DFT-r2SCAN predicts that V2Mo3Ru (I41/amd) has a field gradient Vzz (V) of 0.20 ×10²¹ V/m², a field gradient's asymmetry (V) of 0.71, a quadrupole coupling size (V) of 0.257 MHz, a highest NQR line (V) of 0.052 MHz, a field gradient Vzz (Ru) of 3.00 ×10²¹ V/m² and a field gradient's asymmetry (Ru) of 0.00.
DFT-r2SCAN predicts that Ti2CrCoRh2Al2 (P-4m2) has a field gradient Vzz (Ti) of -0.89 ×10²¹ V/m², a field gradient's asymmetry (Ti) of 0.89, a quadrupole coupling size (Ti) of 5.29 MHz, a highest NQR line (Ti) of 1.04 MHz, a field gradient Vzz (Cr) of 0.82 ×10²¹ V/m² and a field gradient's asymmetry (Cr) of 0.00.